First-principles data

ligand substitution in aqueous medium ([TaO(OH)<sub>3</sub>(H<sub>2</sub>O)<sub>2</sub>] + C<sub>2</sub>H<sub>4</sub>O<sub>3</sub> ⇄ [Ta(C<sub>2</sub>H<sub>2</sub>O<sub>3</sub>)(OH)<sub>3</sub>(H<sub>2</sub>O)] + 2 H<sub>2</sub>O) (ligand, in any protonation state: glycolate) was studied in ωB97M-V/SMD//B3LYP-D4 with 12 explicit outer waters plus a DLPNO-CCSD(T) correction found without them (remark: not checked against measurements, and ωB97M-V/SMD's mean absolute error on binding constants is 1.8 log units), where its log_10 K (25 °C) equals 3.0.